r2SCAN meta-GGA gives monoclinic In₂BPAs₂ in No. 6 a near-Fermi-level density of states (DOS, window half-width ≈ 0.4 eV) of 0.066 states/eV per atom.

r2SCAN meta-GGA predicts that monoclinic Ti₅Co₂ in No. 15 (uniaxial strain ε = +2% along [010]) (remark: doubtful: the average over energy may be far from the value at the Fermi level itself, and can even change the other way) has a near-Fermi-level density of states (DOS, window half-width ≈ 0.4 eV) of 0.901 states/eV per atom.

MS2 predicts that tetragonal Fe₃AlSiGe in No. 129 has a near-Fermi-level density of states (DOS, window half-width ≈ 0.4 eV) of 0.442 states/eV per atom.

r2SCAN meta-GGA gives trigonal Zr₃NbAl₂C₂ in No. 164 (P-3m1 configuration, 0% heteroatomic pairs) a near-Fermi-level density of states (DOS, window half-width ≈ 0.4 eV) of 0.371 states/eV per atom and an energy relative to the P3m1 ordering of 10.35 meV/atom.

vdW-DF2 predicts that monoclinic Y₆As₂SbBi₃ in No. 12 (at 4 GPa) has a near-Fermi-level density of states (DOS, window half-width ≈ 0.4 eV) of 0.159 states/eV per atom.

r²SCAN+rVV10 gives V3HfSSe7 in Cm a near-Fermi-level density of states (DOS, window half-width ≈ 0.4 eV) of 0.450 states/eV per atom, a spin polarization near EF of 74.00 % and a highest spin moment of any atom of 1.423 μ_B.

r2SCAN meta-GGA gives monoclinic CoNi₄Si₁₀ in No. 12 (uniaxial strain ε = -2% along [001]) a near-Fermi-level density of states (DOS, window half-width ≈ 0.4 eV) of 0.196 states/eV per atom, a strain energy per atom of 5.159 meV/atom and a uniaxial stress (tension positive) of -6.368 GPa.

r²SCAN+rVV10 predicts that trigonal V₄ZrS₁₀ in No. 164 has a near-Fermi-level density of states (DOS, window half-width ≈ 0.4 eV) of 0.467 states/eV per atom, a spin polarization near EF of 85.87 % and a highest spin moment of any atom of 1.220 μ_B.

DFT (PBEsol) predicts that monoclinic Co₂Pd₅Ni₅ in No. 12 has a near-Fermi-level density of states (DOS, window half-width ≈ 0.4 eV) of 1.288 states/eV per atom, a spin polarization near EF of -58.74 % and a highest spin moment of any atom of 1.928 μ_B.

BEEF-vdW predicts that orthorhombic LaPdZn in No. 62 (uniaxial strain ε = -2% along [001]) has a near-Fermi-level density of states (DOS, window half-width ≈ 0.4 eV) of 0.706 states/eV per atom.

r2SCAN meta-GGA gives orthorhombic FeCoO₄ in No. 44 a near-Fermi-level density of states (DOS, window half-width ≈ 0.4 eV) of 0.335 states/eV per atom, a spin polarization near EF of -53.11 % and a highest spin moment of any atom of 1.707 μ_B.

DFT (PBEsol) gives triclinic TaV₃Pd₄ in No. 2 a near-Fermi-level density of states (DOS, window half-width ≈ 0.4 eV) of 0.901 states/eV per atom and an energy relative to the I4mm ordering of -6.890 meV/atom.

revTPSS gives tetragonal MnAg₉Au₂ in No. 123 a near-Fermi-level density of states (DOS, window half-width ≈ 0.4 eV) of 0.336 states/eV per atom, a spin polarization near EF of -25.42 % and a highest spin moment of any atom of 4.098 μ_B.

r²SCAN+rVV10 gives monoclinic CoPtSe₄ in No. 13 a near-Fermi-level density of states (DOS, window half-width ≈ 0.4 eV) of 0.348 states/eV per atom and an energy relative to the P2/m ordering of -1.568 meV/atom.

DFT-LDA predicts that triclinic ordered AgSn₀.₅Ge₀.₅SiP₃ in No. 1 (P1 configuration, 43% heteroatomic pairs) has a near-Fermi-level density of states (DOS, window half-width ≈ 0.4 eV) of 0.151 states/eV per atom.

optB88-vdW gives orthorhombic Pt₇LiCu₄ in No. 25 a near-Fermi-level density of states (DOS, window half-width ≈ 0.4 eV) of 0.691 states/eV per atom.

HSE06 hybrid DFT predicts that hexagonal NbW₄CrN₆ in No. 187 (FM spin arrangement) has a near-Fermi-level density of states (DOS, window half-width ≈ 0.4 eV) of 0.336 states/eV per atom, a spin polarization near EF of 20.70 % and a highest spin moment of any atom of 3.752 μ_B.

DFT-LDA predicts that tetragonal Pt₅Ni in No. 123 (NSP calculation) has a near-Fermi-level density of states (DOS, window half-width ≈ 0.4 eV) of 1.595 states/eV per atom.

r²SCAN+SOC predicts that tetragonal MnCo₂Al₃ in No. 139 (remark: doubtful: the run may have ended in a false, metastable or unconverged electronic or spin state) has a near-Fermi-level density of states (DOS, window half-width ≈ 0.4 eV) of 0.534 states/eV per atom, a highest spin moment of any atom of 3.062 μ_B and a maximum absolute m_orb over all atomic sites of 0.022 μ_B.

r2SCAN meta-GGA gives MgZnLa2In2 in Cmcm a near-Fermi-level density of states (DOS, window half-width ≈ 0.4 eV) of 0.853 states/eV per atom and an energy relative to the Immm ordering of 12.05 meV/atom.

r²SCAN+rVV10 gives trigonal WNb₂S₂Se₂Te₂ in No. 156 a near-Fermi-level density of states (DOS, window half-width ≈ 0.4 eV) of 0.581 states/eV per atom.

r2SCAN meta-GGA predicts that monoclinic NiGa₂P₃ in No. 8 has a near-Fermi-level density of states (DOS, window half-width ≈ 0.4 eV) of 0.488 states/eV per atom.

HSE06 hybrid DFT predicts that monoclinic MgCd₂Sc₆Al₃ in No. 12 (with the lattice vectors of MgCd₂Sc₆In₃) has a near-Fermi-level density of states (DOS, window half-width ≈ 0.4 eV) of 0.539 states/eV per atom.

DFT (PBEsol) predicts that Ta8Ru3Zn in P4/mmm (at 4 GPa) has a near-Fermi-level density of states (DOS, window half-width ≈ 0.4 eV) of 0.718 states/eV per atom.

DFT-LDA predicts that orthorhombic Y₂ScZn₆Al₆ in No. 69 (uniaxial strain ε = -1.2% along [001]) has a near-Fermi-level density of states (DOS, window half-width ≈ 0.4 eV) of 0.284 states/eV per atom.

DFT (PBEsol) gives Ni8Sb2P in C2/m (on the lattice of Ni8As2P) a near-Fermi-level density of states (DOS, window half-width ≈ 0.4 eV) of 0.534 states/eV per atom.

MS-PBEl predicts that orthorhombic Mg₃HfTi₂Ag₆ in No. 65 (+2% uniaxial deformation along [100], cell otherwise fixed) has a near-Fermi-level density of states (DOS, window half-width ≈ 0.4 eV) of 0.591 states/eV per atom, a spin polarization near EF of 15.83 % and a highest spin moment of any atom of 0.991 μ_B.

r2SCAN meta-GGA gives NbVReMoB4 in Amm2 a near-Fermi-level density of states (DOS, window half-width ≈ 0.4 eV) of 0.411 states/eV per atom.

DFT-LDA predicts that monoclinic Nb₃VSe₁₀ in No. 6 (biaxially strained by +1% in the (001) plane) has a near-Fermi-level density of states (DOS, window half-width ≈ 0.4 eV) of 0.270 states/eV per atom.

r2SCAN meta-GGA predicts that cubic MnRhCoAl in No. 216 has a near-Fermi-level density of states (DOS, window half-width ≈ 0.4 eV) of 0.650 states/eV per atom, a spin polarization near EF of 14.39 % and a highest spin moment of any atom of 3.393 μ_B.

HISS gives orthorhombic TiZr₂Ru₄Ge₂Si₂ in No. 71 a near-Fermi-level density of states (DOS, window half-width ≈ 0.4 eV) of 0.336 states/eV per atom.

v2-sregTM predicts that tetragonal ScAg₂O₄ in No. 88 (remark: doubtful: the average over energy may be far from the value at the Fermi level itself, and can even change the other way) has a near-Fermi-level density of states (DOS, window half-width ≈ 0.4 eV) of 0.511 states/eV per atom.